Calculations on monoclinic InAl$_{2}$SeS$_{2}$ (space group C2/m) with DFT-LDA (remark: doubtful: it includes the strain energy of another functional's geometry) yield a ΔH$_{mix}$ relative to InAl$_{2}$S$_{3}$ (C2/m) and InAl$_{2}$Se$_{3}$ (C2/m) of -4.415 meV atom⁻¹.